According to r²SCAN on HSE06 geometries, Mn on Si's site in β-Si3N4 in P63/m (charge +1, spin 1, about Cs symmetry, nucleus: Si with 4 N at 1.72 to 1.76 Å, 3.09 Å from the atom with the most spin, mean of 2 alike) (remark: the isotropic part lacks core polarization) has a ²⁹Si Fermi contact term of -7.93 MHz and an anisotropic ²⁹Si hyperfine constant b (A∥ = a + 2b) of -0.96 MHz.
According to HSE06, a vacancy of Si in 3C-SiC in F-43m (3C polytype, charge +1, spin 1/2, about C2v symmetry, nucleus: Si with 4 C at 1.87 to 1.90 Å, 3.72 Å from the atom with the most spin, mean of 2 alike) (remark: a lower, rearranged state exists; the state is in doubt; may be spin-contaminated; the isotropic part lacks core polarization) has a ²⁹Si Fermi contact term of -10.6 MHz and an anisotropic ²⁹Si hyperfine constant b (A∥ = a + 2b) of -1.23 MHz.
At the DD-PBE0 on HSE06 geometries level, a defect pair of the vacancy and a hydrogen interstitial defect (V_Si–H_i) in diamond cubic Si in Fd-3m (charge 0, spin 1/2, about Cs symmetry, nucleus: Si with 3 Si at 2.35 to 2.49 Å, 3.72 Å from the atom with the most spin, mean of 2 alike) (remark: the isotropic part lacks core polarization) shows a ²⁹Si Fermi contact term of -28.3 MHz and an anisotropic ²⁹Si hyperfine constant b (A∥ = a + 2b) of -1.92 MHz.
At the HSE06 level, O on N's site next to a vacancy of N in Si2N2O in Cmc21 (charge -1, spin 1/2, about C1 symmetry, nucleus: Si with 1 O at 1.63 Å and 3 N at 1.71 to 1.73 Å, 5.26 Å from the atom with the most spin) (remark: the isotropic part lacks core polarization) shows a ²⁹Si Fermi contact term of -29.7 MHz and an anisotropic ²⁹Si hyperfine constant b (A∥ = a + 2b) of -2.07 MHz.
At the r²SCAN on HSE06 geometries level, a native oxygen interstitial (O_i) in α-quartz SiO2 in P3221 (charge -1, spin 1/2, about C1 symmetry, nucleus: Si with 5 O at 1.65 to 1.82 Å, 1.82 Å from the atom with the most spin) (remark: the isotropic part lacks core polarization) shows a ²⁹Si Fermi contact term of 47.0 MHz and an anisotropic ²⁹Si hyperfine constant b (A∥ = a + 2b) of -1.92 MHz.